compound; system; functional; remark; result
amorphous indium gallium zinc oxide with an atomic ratio of In:Ga:Zn = 1:3:2; O atom (neighbours Ga at 1.82 Å (which has 4 O), Ga at 1.89 Å (5 O), Zn at 1.97 Å (5 O)), pristine, quenched model 6, 1 eV broadening, energies calibrated against the measured ZnO peak; r²SCAN with half a core hole; "such values missed their lab check; a learned potential made the glass"; "onset of the O K-edge absorption (where the cross-section reaches 0.25 Mb) 532.48 eV; centroid of the O K-edge absorption (over 528 to 548 eV) 539.52 eV; peak energy of the O K-edge absorption (1st of 2 peaks) 534.8 eV; peak energy of the O K-edge absorption (2nd of 2 peaks) 542.8 eV"
non-crystalline In-Ga oxide of metal composition In:Ga = 1:2; O atom (neighbours In at 2.12 Å (which has 5 O), In at 2.12 Å (6 O), Ga at 2.13 Å (5 O), In at 2.20 Å (6 O)), pristine, quenched model 5, 1 eV broadening, energies calibrated against the measured ZnO peak; r²SCAN with half a core hole; "such values missed their lab check; a learned potential made the glass"; "onset of the O K-edge absorption (where the cross-section reaches 0.25 Mb) 531.43 eV; centroid of the O K-edge absorption (over 528 to 548 eV) 538.74 eV; peak energy of the O K-edge absorption (1st of 4 peaks) 533.2 eV; peak energy of the O K-edge absorption (2nd of 4 peaks) 535.8 eV; peak energy of the O K-edge absorption (3rd of 4 peaks) 537.5 eV; peak energy of the O K-edge absorption (4th of 4 peaks) 540.5 eV"